Q: What does DFT-PBEsol give for the (010) surface of HoH2O2Cl (P21/m) (3.6 Å film)?
A: The film thickness (nucleus to nucleus) is 4.180 Å and the minimum interatomic distance is 0.969 Å.

Task: estimate the DFT (LDA) result for the (010) surface of orthorhombic Rb2TiF5 (rubidium titanium fluoride) (Immm, orthorhombic) (12.6 Å film).
Answer: WF 2.29 eV

Task: estimate the DFT-r2SCAN result for the (101) surface of B11 TiAg (P4/nmm, tetragonal) (8.1 Å film).
Answer: calculated energy gap 0.00 eV

Q: What does DFT-r2SCAN give for a Ga-on-Zn substitution in cubic Ti3Zn2O (titanium zinc oxide) (P4132, cubic) (1 in 8)?
A: The ΔE_sub is -0.73 eV.

Q: What does DFT-PBEsol give for tetragonal Fe-Pt-Pd compound Fe4Pt2Pd (I4mm, tetragonal)?
A: The calculated energy gap is 0.00 eV.

Task: estimate the SevenNet-0+D3(BJ) (machine-learned potential) result for Ge substituting for Ga (site 3 of 4) in Ga3PSb2 (R3) (1 in 24).
Answer: ΔE_sub 0.54 eV

Q: What does DFT-r2SCAN give for the (10-10) surface of hexagonal W-Rh compound WRh3 (P63/mmc, hexagonal) (4.7 Å film)?
A: The calculated energy gap is 0.00 eV.

Task: estimate the DFT-r2SCAN result for V5MoFe2 (I4/mmm).
Answer: density of states N(E) averaged over approximately EF ± 0.4 eV 0.657 states/eV per atom

Q: What does DFT-HSE06 give for a neutral vacant La site in tetragonal LaRh2B2N (I4/mmm, tetragonal) (30-atom cell)?
A: The density of states N(E) averaged over approximately EF ± 0.4 eV is 0.148 states/eV per atom.

Q: What does DFT-r2SCAN give for the (311) surface of cubic Rh-Co compound RhCo3 (Pm-3m, cubic) (5.4 Å film)?
A: The total magnetic moment per atom is 1.77 Bohr magnetons per atom.

Task: estimate the PET-MAD-S 1.6 (machine-learned potential) result for hexagonal In-Sn compound InSn (P-6m2, hexagonal) (remark: doubtful: it relaxed to a cell whose proportions differ from the given one's by over 8%).
Answer: cell volume per atom 26.4 A^3/atom

Task: estimate the DFT-r2SCAN result for Fe substituting for Al (site 2 of 2) in V8Al4CN3 (P-3m1) (8.33% Fe) (remark: doubtful).
Answer: density of states N(E) averaged over approximately EF ± 0.4 eV 0.637 states/eV per atom, DOS spin polarization near EF 1.62 %, net spin magnetic moment per cell 3.646 Bohr magnetons and largest atomic spin magnetic moment 3.012 Bohr magnetons

Q: What does HSE12 give for a (001) film of Ba4PbAt4 (about 11 Å thick (on the ordered crystal's own axes), with I for the outermost At)?
A: The calculated min. direct gap is 0.996 eV.

Q: What does DFT (LDA) give for the (100) surface of tetragonal Ba-Sn compound Ba3Sn2 (P43212, tetragonal) (9.8 Å film)?
A: The WF is 2.75 eV.

Task: estimate the DFT-PBEsol result for tetragonal MnNi4Si6 (manganese nickel silicide) (I-42m, tetragonal).
Answer: enthalpy of formation -0.29 eV per atom

Task: estimate the MACE-MPA-0 (machine-learned potential) result for a Hf-on-Ta substitution (next to 2 Ta and 6 W) in orthorhombic Ta-W compound Ta3W13 (Amm2, orthorhombic) (1 in 6).
Answer: ΔE_sub 0.48 eV